First-principles data

A (10-1)-oriented surface of Hf6C5O [C2/m] was studied in DFT (r2SCAN), where its work function Φ equals 3.08 eV.

A (101)-oriented surface of lanthanum titanium nitride (LaTiN2) [Pmmn] was studied in DFT (r2SCAN), where its work function Φ equals 2.57 eV.

A (103)-oriented surface of In4Sb3Se [I-42m] was studied in r2SCAN+rVV10, where its work function Φ equals 4.19 eV.

Within r2SCAN+rVV10, a (10-12)-oriented surface of Ca-In compound CaIn2 [P63/mmc] is found to have a work function Φ of 3.52 eV.

A (11-22)-oriented surface of Zr-Tc-Tl compound Zr3Tc2Tl [P-3m1] was studied in DFT (r2SCAN), where its work function Φ equals 3.49 eV.

Within DFT (r2SCAN), a (100)-oriented surface of Sc-Mg-Ru compound Sc6MgRu5 [Immm] is found to have a work function Φ of 3.98 eV.

Within r2SCAN+rVV10, the (011) surface of Eu [Cmme] is found to have a work function Φ of 2.63 eV. Experiment gives Eu (bcc, Im-3m) a work function of 2.5 eV.

Within DFT (r2SCAN), a (102)-oriented surface of Cu3BS4 [I-42m] is found to have a work function Φ of 5.86 eV.

Within DFT-PBEsol, a (102)-oriented surface of Fe2GeSi [P4/mmm] (no spin) is found to have a work function Φ of 4.88 eV.

Within DFT (r2SCAN), a (111)-oriented surface of Rb-Au compound Rb3Au7 [Cmmm] is found to have a work function Φ of 3.12 eV.

A (001)-oriented surface of Cs-Ga-Bi compound CsGaBi [P4/nmm] was studied in r2SCAN+rVV10, where its work function Φ equals 1.41 eV.

Within DFT (r2SCAN), the (103) surface of Mg4Ag5Cd [P4/mmm] is found to have a work function Φ of 3.98 eV.

A (01-12)-oriented surface of rhombohedral elemental antimony [R-3m] was studied in DFT (r2SCAN), where its work function Φ equals 4.24 eV. Experimentally, Sb (R-3m) has a work function of 4.56 eV (mean of literature values, surface cleanliness less certain).

A (10-10)-oriented surface of chromium gallium carbide MAX phase (no spin) was studied in DFT (r2SCAN), where its work function Φ equals 4.36 eV.

The (332) surface of Zr2Ge [I4/mcm] was studied in DFT (r2SCAN), where its work function Φ equals 3.95 eV.

Within DFT (r2SCAN), a (001)-oriented surface of Zr-Zn compound Zr13Zn2 [P-1] is found to have a work function Φ of 3.64 eV.

The (10-17) surface of Sc4SeS2 [R-3m] was studied in DFT (r2SCAN), where its work function Φ equals 3.11 eV.

Within DFT (r2SCAN), a (11-20)-oriented surface of Fe-Co-Al compound FeCo3Al2 [P-3m1] is found to have a work function Φ of 4.84 eV.

A (104)-oriented surface of Fe-Co-Ga compound FeCo4Ga3 [P4/mmm] was studied in DFT (r2SCAN), where its work function Φ equals 4.70 eV.

Within r2SCAN+rVV10, a (111)-oriented surface of gadolinium indium oxide (Gd3InO) [Pm-3m] is found to have a work function Φ of 3.63 eV.

A (011)-oriented surface of Na-Pt-Ga compound NaPt2Ga4 [Pnma] was studied in DFT (r2SCAN), where its work function Φ equals 3.72 eV.

Within r2SCAN+rVV10, a (001)-oriented surface of Ti-Mo-Pb compound Ti2MoPb [P4/mmm] is found to have a work function Φ of 4.45 eV.

Within DFT (r2SCAN), a (11-24)-oriented surface of actinium palladium silicide (AcPdSi) [P63/mmc] is found to have a work function Φ of 3.33 eV.

A (111)-oriented surface of Hf-Ni-Ga compound Hf4NiGa [P4/mcc] (no spin) was studied in DFT-PBEsol, where its work function Φ equals 3.84 eV.